First-principles data

Q: What does TASK give for Hf4O (space group Pm-3m)?
A: The density of states within about 0.2 eV of the Fermi energy is 0.513 states/eV per atom.

Q: What does PBEsol give for Sc$_3$Se$_2$S (space group #71) (under uniaxial strain of -1% in the [001] direction)?
A: The density of states within about 0.2 eV of the Fermi energy is 0.518 states/eV per atom, the strain energy per atom is 0.597 meV/atom and the uniaxial stress (tension positive) is -0.947 GPa.

Task: estimate the r2SCAN+rVV10 result for TiCoGe (space group #189) (-3.6% [11-20] uniaxial strain, lateral dimensions fixed).
Answer: density of states within about 0.2 eV of the Fermi energy 0.593 states/eV per atom, spin polarisation near the Fermi level 20.39 %, largest local magnetic moment (spin contribution) 0.569 Bohr magnetons, strain energy per atom 16.76 meV/atom and uniaxial stress (tension positive) -11.58 GPa

Task: estimate the r2SCAN+SOC result for ZrTiPd (space group #129).
Answer: density of states within about 0.2 eV of the Fermi energy 0.802 states/eV per atom

Task: estimate the WC result for Ru$_4$Al$_3$Ge (space group #123).
Answer: density of states within about 0.2 eV of the Fermi energy 0.704 states/eV per atom

Task: estimate the LDA result for LaHgSbO (space group #129) (with the lattice vectors of LaHgAsO).
Answer: density of states within about 0.2 eV of the Fermi energy 0.051 states/eV per atom

Task: estimate the r2SCAN result for Nb$_3$MoRu$_2$ (space group #65) (biaxial ε$_∥$ = -0.75%, (001) plane).
Answer: density of states within about 0.2 eV of the Fermi energy 0.676 states/eV per atom, strain energy per atom 2.406 meV/atom and average of the two in-plane principal stresses (tension taken as positive) -3.155 GPa

Task: estimate the HISS result for SrMgAg (space group #129).
Answer: density of states within about 0.2 eV of the Fermi energy 0.639 states/eV per atom

Task: estimate the OFR2 result for LaGaAl$_3$ (space group #107).
Answer: density of states within about 0.2 eV of the Fermi energy 0.482 states/eV per atom

Q: What does WC give for Nb$_4$Mo$_3$Ir (space group #47)?
A: The density of states within about 0.2 eV of the Fermi energy is 0.611 states/eV per atom.

Task: estimate the r2SCAN result for Pd3Cd (space group Pmm2).
Answer: density of states within about 0.2 eV of the Fermi energy 0.707 states/eV per atom and average Fermi velocity 3.569 10⁵ m/s

Task: estimate the r2SCAN+rVV10 result for Sn$_3$Pb$_6$Si (space group #160).
Answer: density of states within about 0.2 eV of the Fermi energy 0.205 states/eV per atom

Task: estimate the LDA result for Al2PSb (space group R-3m).
Answer: density of states within about 0.2 eV of the Fermi energy 0.366 states/eV per atom

Q: What does AM05 give for LiCo$_2$Si (space group #225)?
A: The density of states within about 0.2 eV of the Fermi energy is 0.608 states/eV per atom and the average Fermi velocity is 3.696 10⁵ m/s.

Q: What does r2SCAN give for SrNiCuSi (space group R3m) (on the lattice of SrNiCuGa)?
A: The density of states within about 0.2 eV of the Fermi energy is 0.485 states/eV per atom, the average Fermi velocity is 5.253 10⁵ m/s, the Drude ħω_p (rms average over x, y and z) is 4.769 eV, the in-plane Drude plasma frequency is 5.763 eV, the ⟨ρλ⟩ (orientational average) is 14.57 10⁻¹⁶ Ω m² and the ρ$_{0λ}$ within the basal plane is 10.14 10⁻¹⁶ Ω m².

Task: estimate the PBEsol result for HfLiNi (space group #107).
Answer: density of states within about 0.2 eV of the Fermi energy 0.491 states/eV per atom, average Fermi velocity 3.579 10⁵ m/s, shear modulus (VRH average) 37.73 GPa, Young's modulus E in the Hill approximation 98.23 GPa, elastic modulus C$_{11}$ 136.1 GPa and elastic modulus C$_{12}$ 89.39 GPa